Simulation summary

KSn₂Br₅ (I4/mcm, #140) by r²SCAN+rVV10 -> V/N 30.8 Å³ per atom
Tl₃ZrSnSe₄I (P2₁, #4) by r²SCAN+rVV10 -> formation enthalpy -0.84 eV per atom
CuTa₃O₈ (C2/c, #15) by r2SCAN -> formation enthalpy -2.74 eV per atom
Li₂MgTiO₄ (Pc, #7) by r2SCAN -> maximum thickness-extensional electromechanical coupling k_t² 24.0 %, maximum longitudinal piezoelectric strain coefficient 32.8 pC/N, largest e33 over all crystal orientations 1.34 C m⁻², highest e31,f of a substrate-clamped film 1.38 C m⁻², highest longitudinal piezoelectric g constant 272.0 mV m/N, maximum piezoelectric energy-harvesting FOM (e31,f)²/(ε_0ε_r) 21.3 GPa
HoS₂ (P1̄, #2) by HSE06 (remark: 4f levels left out) -> theoretical direct band gap 3.25 eV
MgTi₂N₃ (C2/m, #12) by r2SCAN -> theoretical Eg 0.00 eV
CuAu₃Ga₂Al₂Te₈ (P4̄, #81), temperature: 900, bands: hse06, carriers: holes, doping: 19 by r²SCAN's bands fitted to HSE06's (with spin-orbit coupling) -> Eg of the adopted band structure in HSE06 with spin-orbit interaction 0.76 eV
LuAgMgTe₃ (P6₃mc, #186), temperature: 600, bands: hse06, carriers: electrons, doping: 19 by derived from AMSET without the carriers' screening of phonons (r²SCAN's bands fitted to HSE06's, with spin-orbit coupling), and from the phonons' Boltzmann equation (r²SCAN) -> n-type zT_max at 600 K with κ_lat extrapolated from 300 K 1.39
CaYbSi (F4̄3m, #216), (331) surface by r²SCAN+rVV10 -> surface energy per unit area 0.90 J/m²
ordered In₀.₂₅Al₀.₇₅Sb (P4̄3m, #215) by r²SCAN+rVV10 -> density 4.66 g/cc, E_compound − E_competing phases 6 meV per atom, cohesive energy 3.36 eV per atom
CsNbO₃ (cesium metaniobate) (P2₁/c, #14) by r2SCAN -> r2SCAN high-frequency relative permittivity 3.39
Cu₃ZrTeI₅ (P3₁, #144) by r²SCAN+rVV10 -> density 5.57 g/cc, E_compound − E_competing phases 55 meV per atom, cohesive energy 3.35 eV per atom
2H-carborundum, carriers: both by a thermal average over PBEsol's bands (fitted to HSE06's) -> conduction-band conductivity mass m*σ based on HSE06 band energies 0.345 m0
KTi₂F₆ (Fm3̄m, #225) by r2SCAN -> formation enthalpy -3.38 eV per atom
La₂B₅ (P2₁/c, #14) by r2SCAN -> density 5.48 g/cc, E_compound − E_competing phases 17 meV per atom, D(EF) 0.23 per eV per atom
Li₃Zr₄Ni₄In₃Pb (R3m, #160), temperature: 300 by Boltzmann equation in r²SCAN -> mean κ_lat at T = 300 K obtained by solving the phonon Boltzmann equation with r2SCAN force constants 5.91 W/m·K, lowest principal lattice thermal conductivity at 300 K from the phonon Boltzmann equation with r2SCAN force constants 5.86 W/m·K, ratio of largest to smallest principal lattice thermal conductivity at 300 K from the phonon Boltzmann equation at the r²SCAN level 1.03, mean relative phonon linewidth at 300 K (BTE, r2SCAN) 0.58 %, Wigner coherence term as a fraction of the total lattice thermal conductivity at 300 K (r2SCAN, Boltzmann transport) 2.86 %